We ran r2SCAN+rVV10 on Ta3Nb2Re [Cmmm, #65] and found that its bulk modulus B is 221 GPa. When Sc3N2 [R-3m, #166] is calculated with r2SCAN, the bulk modulus B is 123 GPa. When Sr3Bi2O [Pbam, #55] is calculated with r2SCAN, the bulk modulus B is 35 GPa. When LaFeRhSi2 [I-4m2, #119] is calculated with r2SCAN, the bulk modulus B is 110 GPa. When NiC6ON2H4Cl2 [P2/c] is calculated with r2SCAN+rVV10, the bulk modulus B is 26 GPa. When Ni2Ge [Pnma] is calculated with r2SCAN, the bulk modulus B is 185 GPa. When Li12Fe4NbO3(HPO4)3(PO4)4(OH) [P1, #1] is calculated with r2SCAN+U, the bulk modulus B is 74 GPa. When Pd7In [I4/mmm] is calculated with r2SCAN, the bulk modulus B is 173 GPa. We ran r2SCAN+U on Ni8GaSn8O3(BO3)15 [R3, #146] and found that its bulk modulus B is 174 GPa. When Cs2Pd3Se4 [Fmmm] is calculated with r2SCAN+rVV10, the bulk modulus B is 26 GPa. We ran r2SCAN+U on NiMnF6 [R-3, #148] and found that its bulk modulus B is 40 GPa. When Zr5BN4 [Cmcm, #63] is calculated with r2SCAN, the bulk modulus B is 240 GPa. When Ba2TiS4 [Pnma] is calculated with r2SCAN+rVV10, the bulk modulus B is 39 GPa. When Mg4NiCu [P6_222, #180] is calculated with r2SCAN, the bulk modulus B is 66 GPa. We ran r2SCAN+rVV10 on Hg4I7Br [P-1] and found that its bulk modulus B is 15 GPa. When CdZn4S5 [P3m1, #156] is calculated with r2SCAN+rVV10, the bulk modulus B is 76 GPa. When Sr2ThO4 [Pbam, #55] is calculated with PBEsol, the bulk modulus B is 100 GPa. We ran r2SCAN+U+rVV10 on Fe2TiO5 [Cmcm, #63] and found that its bulk modulus B is 193 GPa. When ThPSe [P4/nmm, #129] is calculated with r2SCAN, the bulk modulus B is 93 GPa. We ran r2SCAN+rVV10 on Ni2AsTe2 [P63/mmc] and found that its bulk modulus B is 44 GPa. We ran r2SCAN+rVV10 on Y4In2N [I4/mmm, #139] and found that its bulk modulus B is 73 GPa. We ran r2SCAN on ScPdSi [Pnma, #62] and found that its bulk modulus B is 135 GPa. We ran r2SCAN on La4Ge5Si2 [P2/m, #10] and found that its bulk modulus B is 73 GPa. We ran r2SCAN on HfZr2N4 [Pnma, #62] and found that its bulk modulus B is 218 GPa.